Calculated properties

1. cubic La2O3 [Ia-3], In on La's site, on the 8a site with 6 O neighbours at a mean 2.45 Å: r²SCAN Bader charge on In for defect charge state q = +2 1.92 e, Bader charge on In for defect charge state q = 0 1.91 e, Bader charge on In for defect charge state q = -2 0.73 e
2. gaseous N2F2, name: difluorodiazene: binary-encounter-Bethe (BEB) theory on G0W0 levels//ωB97X-D3(BJ) (remark: not checked against measurements) ⟨σ_ion v⟩ for Maxwellian electrons at kT_e = 2 eV 1.6e-17 m³/s, ⟨σ_ion v⟩ for Maxwellian electrons at kT_e = 3 eV 2.5e-16 m³/s, ⟨σ_ion v⟩ for Maxwellian electrons at kT_e = 5 eV 2.8e-15 m³/s, ⟨σ_ion v⟩ for Maxwellian electrons at kT_e = 10 eV 2.2e-14 m³/s
3. c-BN, substitutional Zn impurity at the B site, net charge +1, S = 1 spin state, roughly trigonal (C_3v): r2SCAN on HSE06 geometries (remark: such values missed their lab check; not corrected for spin contamination) ZFS parameter D (spin-spin only) 2051 MHz, unsigned ZFS E value (electron spin dipolar term only) 0.00 MHz
4. amorphous 1:3:2 indium-gallium-zinc oxide, hydroxyl's O at interstitial H (charge +1): HSE06 ΔSCF on r2SCAN geometries (remark: a learned potential made the glass; some sites include a lasting rearrangement of the glass) site-to-site variation (1σ) in the O 1s core-level shift across 35 sites 0.45 eV
5. corundum (Al2O3), substitutional Si impurity at the Al site complexed with a substitutional N impurity at the O site, charge -2, atom: Al with 5 O at 1.77 to 2.13 Å and 1 N at 1.91 Å, 1.9 Å from the defect: r²SCAN ground-state Bader charge of Al 2.50 e, defect-induced change in the Bader charge on aluminum -0.01 e
6. rutile GeO2 [P42/mnm], substitutional Cr impurity at the Ge site, charge -1, spin 3/2, about D2h symmetry, nucleus: Ge with 6 O at 1.84 to 1.92 Å, 3.43 Å from the atom with the most spin, mean of 4 alike: HSE (remark: the isotropic part lacks core polarization) ⁷³Ge A-tensor principal component with the smallest absolute value -0.98 MHz, ⁷³Ge A-tensor principal component (second largest in magnitude) -1.00 MHz, ⁷³Ge A-tensor eigenvalue of largest magnitude -1.29 MHz
7. gas-phase ligand-exchange intermediate (reactants Nb(CH3)Cl4 + Al(CH3)3, products Nb(CH3)2Cl3 + Al(CH3)2Cl), on the singlet surface, new bonds made with the old ones still present: ωB97X-D3(BJ) Nb–Cl distance (bond broken in the reaction) 2.66 angstrom, Mayer bond order of the Nb–Cl bond broken in the reaction 0.48, Al–C distance (bond broken in the reaction) 2.19 angstrom, Mayer bond order of the Al–C bond broken in the reaction 0.40, niobium–carbon distance for the bond that the reaction forms 2.31 angstrom, Mayer bond index of the Nb-C bond that the reaction creates 0.80
8. tetragonal (P42/nmc) HfO2 with Sc on 12.5% of the cation sites and Mo on 6.25% of the cation sites, stress-free, one quasi-random Hf26Sc4Mo2O64 cell: LDA (remark: the same calculation in r2SCAN+rVV10 missed its lab check; the tetragonal cell is distorted, and is tetragonal only on average) energy relative to the polar o-phase (Pca2_1) 21.9 meV per formula unit